Simulation summary

According to r²SCAN, Zr5Sn2Ge2 (Cmce) has a ħω_p of 2.60 eV, a root-mean-square Fermi velocity of 3.04 ×10⁵ m/s, a bulk resistivity × electron mean free path of 23.3 ×10⁻¹⁶ Ω m², a lowest Drude plasma frequency of 1.93 eV, a largest principal plasma frequency of 2.90 eV and an electrical resistivity times electron mean free path (ρ·λ) for transport along the best axis of 19.4 ×10⁻¹⁶ Ω m².

At the r²SCAN level, Ho2InGe2 (P4/mbm) shows a ħω_p of 3.75 eV, a root-mean-square Fermi velocity of 5.33 ×10⁵ m/s, a bulk resistivity × electron mean free path of 19.4 ×10⁻¹⁶ Ω m², a lowest Drude plasma frequency of 3.60 eV, a largest principal plasma frequency of 4.02 eV and an electrical resistivity times electron mean free path (ρ·λ) for transport along the best axis of 16.3 ×10⁻¹⁶ Ω m².

According to r²SCAN, ZrNbO₄ (I4₁md) has a ħω_p of 1.50 eV, a root-mean-square Fermi velocity of 1.70 ×10⁵ m/s, a bulk resistivity × electron mean free path of 39.7 ×10⁻¹⁶ Ω m², a lowest Drude plasma frequency of 1.42 eV, a largest principal plasma frequency of 1.65 eV and an electrical resistivity times electron mean free path (ρ·λ) for transport along the best axis of 30.1 ×10⁻¹⁶ Ω m².

According to r²SCAN, Ti₂AuZn (Pmmm) has a ħω_p of 4.21 eV, a root-mean-square Fermi velocity of 4.14 ×10⁵ m/s, a bulk resistivity × electron mean free path of 12.4 ×10⁻¹⁶ Ω m², a lowest Drude plasma frequency of 3.43 eV, a largest principal plasma frequency of 4.62 eV and an electrical resistivity times electron mean free path (ρ·λ) for transport along the best axis of 10.6 ×10⁻¹⁶ Ω m².

At the r²SCAN level, Y₂ScZn₃ (P-3m1) shows a ħω_p of 3.91 eV, a root-mean-square Fermi velocity of 4.02 ×10⁵ m/s, a bulk resistivity × electron mean free path of 13.7 ×10⁻¹⁶ Ω m², a lowest Drude plasma frequency of 3.86 eV, a largest principal plasma frequency of 3.93 eV and an electrical resistivity times electron mean free path (ρ·λ) for transport along the best axis of 13.6 ×10⁻¹⁶ Ω m².

According to r²SCAN, NiIrGa (C2/m) has a ħω_p of 4.62 eV, a root-mean-square Fermi velocity of 4.99 ×10⁵ m/s, a bulk resistivity × electron mean free path of 13.2 ×10⁻¹⁶ Ω m², a lowest Drude plasma frequency of 3.79 eV, a largest principal plasma frequency of 5.22 eV and an electrical resistivity times electron mean free path (ρ·λ) for transport along the best axis of 11.3 ×10⁻¹⁶ Ω m².

At the r²SCAN level, TaMoIr₆ (P-6m2) shows a ħω_p of 4.86 eV, a root-mean-square Fermi velocity of 5.54 ×10⁵ m/s, a bulk resistivity × electron mean free path of 12.3 ×10⁻¹⁶ Ω m², a lowest Drude plasma frequency of 4.73 eV, a largest principal plasma frequency of 5.11 eV and an electrical resistivity times electron mean free path (ρ·λ) for transport along the best axis of 11.1 ×10⁻¹⁶ Ω m².

At the r2SCAN+rVV10 level, CsLiAuSb (R3m) shows a ħω_p of 0.52 eV, a root-mean-square Fermi velocity of 4.54 ×10⁵ m/s, a lowest Drude plasma frequency of 0.08 eV, a largest principal plasma frequency of 0.63 eV and an electrical resistivity times electron mean free path (ρ·λ) for transport along the best axis of 745 ×10⁻¹⁶ Ω m².

According to r²SCAN, Zr₂Ta₃Mo (R-3m) has a ħω_p of 3.69 eV, a root-mean-square Fermi velocity of 2.84 ×10⁵ m/s, a bulk resistivity × electron mean free path of 11.0 ×10⁻¹⁶ Ω m², a lowest Drude plasma frequency of 3.57 eV, a largest principal plasma frequency of 3.93 eV and an electrical resistivity times electron mean free path (ρ·λ) for transport along the best axis of 9.22 ×10⁻¹⁶ Ω m².

According to r2SCAN+rVV10, EuPb₂Bi (P4/mmm) has a ħω_p of 5.39 eV, a root-mean-square Fermi velocity of 7.32 ×10⁵ m/s, a bulk resistivity × electron mean free path of 13.6 ×10⁻¹⁶ Ω m², a lowest Drude plasma frequency of 4.80 eV, a largest principal plasma frequency of 6.41 eV and an electrical resistivity times electron mean free path (ρ·λ) for transport along the best axis of 10.3 ×10⁻¹⁶ Ω m².

At the r²SCAN level, LaMnGe₂ (Cmcm) shows a ħω_p of 2.24 eV, a root-mean-square Fermi velocity of 3.34 ×10⁵ m/s, a bulk resistivity × electron mean free path of 36.5 ×10⁻¹⁶ Ω m², a lowest Drude plasma frequency of 1.94 eV, a largest principal plasma frequency of 2.71 eV and an electrical resistivity times electron mean free path (ρ·λ) for transport along the best axis of 27.8 ×10⁻¹⁶ Ω m².

At the r²SCAN level, Ni4Au2Ge7 (C2/m) shows a ħω_p of 4.12 eV, a root-mean-square Fermi velocity of 5.95 ×10⁵ m/s, a bulk resistivity × electron mean free path of 19.0 ×10⁻¹⁶ Ω m², a lowest Drude plasma frequency of 2.56 eV, a largest principal plasma frequency of 5.47 eV and an electrical resistivity times electron mean free path (ρ·λ) for transport along the best axis of 11.9 ×10⁻¹⁶ Ω m².

At the r²SCAN level, Ti₃Rh₂Sn₃ (P-62m) shows a ħω_p of 3.22 eV, a root-mean-square Fermi velocity of 3.21 ×10⁵ m/s, a bulk resistivity × electron mean free path of 17.4 ×10⁻¹⁶ Ω m², a lowest Drude plasma frequency of 2.30 eV, a largest principal plasma frequency of 3.59 eV and an electrical resistivity times electron mean free path (ρ·λ) for transport along the best axis of 14.7 ×10⁻¹⁶ Ω m².

At the r2SCAN+rVV10 level, La₃RuTe₂ (I4/mmm) shows a ħω_p of 2.81 eV, a root-mean-square Fermi velocity of 4.72 ×10⁵ m/s, a bulk resistivity × electron mean free path of 32.1 ×10⁻¹⁶ Ω m², a lowest Drude plasma frequency of 1.18 eV, a largest principal plasma frequency of 3.34 eV and an electrical resistivity times electron mean free path (ρ·λ) for transport along the best axis of 23.2 ×10⁻¹⁶ Ω m².

According to r²SCAN, Zr₂TiRu₃ (P4/mmm) has a ħω_p of 4.52 eV, a root-mean-square Fermi velocity of 7.20 ×10⁵ m/s, a bulk resistivity × electron mean free path of 17.8 ×10⁻¹⁶ Ω m², a lowest Drude plasma frequency of 4.43 eV, a largest principal plasma frequency of 4.56 eV and an electrical resistivity times electron mean free path (ρ·λ) for transport along the best axis of 17.5 ×10⁻¹⁶ Ω m².

At the r²SCAN level, Sc₃Nb₃Ru₁₀B₄ (Amm2) shows a ħω_p of 3.33 eV, a root-mean-square Fermi velocity of 3.02 ×10⁵ m/s, a bulk resistivity × electron mean free path of 14.9 ×10⁻¹⁶ Ω m², a lowest Drude plasma frequency of 2.50 eV, a largest principal plasma frequency of 4.49 eV and an electrical resistivity times electron mean free path (ρ·λ) for transport along the best axis of 8.55 ×10⁻¹⁶ Ω m².